Formula & Space group & Functional & Result \\
\hline
LiAcVN$_{3}$ & Cmcm & r²SCAN & occupation n_2p per N atom 4.0; nitrogen 2p band centre (filled states only, valence band top at zero) -2.73 eV \\
Sr$_{2}$MnPaO$_{6}$ & I4/mmm & r²SCAN+U & mean atomic volume 14.3 A^3/atom \\
RbSO2Br & Pmmn & r²SCAN+rVV10 & elastic constant C$_{44}$ 5.9 GPa; elastic constant C$_{55}$ 1.2 GPa; elastic constant C$_{66}$ 6.0 GPa \\
Tl$_{4}$PaSe$_{4}$ & C2/m & r²SCAN+rVV10 & conduction-band density-of-states effective mass 3.3 mₑ; N$_{c}$ at 300 K 1.5e+20 cm⁻³; separation between the lowest conduction band and the next one of the same spin 0.06 eV; density of states effective mass of holes 16 mₑ; effective DOS N$_{v}$ (T = 300 K) 1.7e+21 cm⁻³; VB1–VB2 splitting in the spin channel of the VBM 1.04 eV \\
Tl3Pm2ErTe6 & C2/m, #12 & r²SCAN+rVV10 & valence-band separation E$_{v1}$ − E$_{v2}$ 0.90 eV \\
C$_{12}$H$_{16}$F$_{6}$N$_{2}$O$_{4}$V$_{2}$ & P$\bar{1}$ & r²SCAN+rVV10 & average partial charge on nitrogen by Bader partitioning -1.38 e; average partial charge on hydrogen by Bader partitioning 0.32 e; average partial charge on vanadium by Bader partitioning 2.21 e; average partial charge on carbon by Bader partitioning 0.16 e; average partial charge on oxygen by Bader partitioning -1.06 e; average partial charge on fluorine by Bader partitioning -0.75 e \\
C$_{13}$H$_{14}$Cl$_{2}$N$_{4}$OZn & P2/c & r²SCAN+rVV10 & average Bader volume of Zn 12.2 Å³; average Bader volume of C 9.4 Å³; average Bader volume of O 16.5 Å³; average Bader volume of N 13.7 Å³; average Bader volume of H 5.7 Å³; average Bader volume of Cl 32.1 Å³ \\
NaAg$_{2}$SnF$_{8}$ & P2/m & r²SCAN+rVV10 & VB1–VB2 splitting in the spin channel of the VBM 0.30 eV \\
LaY$_{3}$Al$_{4}$ & P4/mmm & r²SCAN & average Bader volume of La 24.7 Å³; average Bader volume of Y 17.9 Å³; average Bader volume of Al 29.3 Å³ \\
Sr$_{2}$Ni$_{3}$CuP$_{4}$ & P$\bar{4}$m2 & r²SCAN & shear elastic modulus 61.7 GPa; modulus of elasticity 155 GPa; ν 0.26; ρ 5.70 g/cm3; bulk modulus 107 GPa; universal anisotropy factor A$_{U}$ 0.32 \\
Hf3In & I4/mmm & r²SCAN & imaginary part of the interband dielectric function at 3 eV 12; imaginary part of the interband dielectric function at 5 eV 9.2 \\
Zr6CoAl2 & P-62m & r²SCAN & DOS at the Fermi level 0.99 per eV per atom \\
AgInTeS & I2$_{1}$2$_{1}$2$_{1}$ & r²SCAN+rVV10 & conduction-band density-of-states effective mass 0.10 mₑ; N$_{c}$ at 300 K 8.4e+17 cm⁻³; energy difference between the first and second conduction bands 1.88 eV; effective hole mass 0.98 mₑ; density of states effective mass of holes 1.7 mₑ; effective DOS N$_{v}$ (T = 300 K) 5.5e+19 cm⁻³ \\
MnNpO4 & Cmmm & HSE & calculated band gap 0.70 eV \\
AgCrTe$_{4}$ & P2/m & r²SCAN+rVV10 & bulk modulus B$_{0}$ 36 GPa \\
SrAu$_{2}$Zn$_{3}$ & P6/mmm & r²SCAN & DOS at the Fermi level (SOC included) 0.41 per eV per atom \\
FrMgAuS$_{2}$ & Cmme & r²SCAN+rVV10 shifted to the HSE06 gap & refractive index n (λ → ∞) 2.20; clamped-ion dielectric permittivity ε(∞) 4.85; refractive index at 589 nm 2.30; Δn(λ → ∞) 0.093; birefringence at 589 nm 0.110; Abbe number 15 \\
Dy$_{2}$Te$_{4}$SO$_{14}$ & P$\bar{1}$ & r²SCAN & shortest S–O bond length 1.47 Å; shortest Te–O bond length 1.84 Å; shortest Dy–O bond length 2.16 Å \\
CuF$_{3}$ & Im$\bar{3}$ & HSE & calculated band gap 3.67 eV \\
TbVO$_{2}$(SeO$_{3}$)$_{2}$ & P2$_{1}$/m & r²SCAN & conduction-band density-of-states effective mass 7.7 mₑ; N$_{c}$ at 300 K 5.4e+20 cm⁻³; energy difference between the first and second conduction bands 0.01 eV; effective hole mass 1.1 mₑ; density of states effective mass of holes 1.6 mₑ; effective DOS N$_{v}$ (T = 300 K) 5e+19 cm⁻³ \\
Sc$_{4}$Co$_{3}$In & P4/mmm & r²SCAN & on-site magnetic moment m_In 0.04 Bohr magnetons \\
MoAlGe & P3$_{2}$12 & r²SCAN & absorption cross section per unit volume of a small sphere in water from 400 to 700 nm 7.8 μm²/μm³; absorption cross section per unit volume of a small sphere in water from 700 to 1350 nm 3.8 μm²/μm³ \\
La2Rh4GaGe3 & P-4m2 & r²SCAN & average partial charge on lanthanum by Bader partitioning 1.60 e; average partial charge on rhodium by Bader partitioning -0.85 e; average partial charge on gallium by Bader partitioning 0.27 e; average partial charge on germanium by Bader partitioning -0.03 e \\
K3La2PrS6 & C2/m, #12 & r²SCAN+rVV10 & mean atomic volume 28.4 A^3/atom \\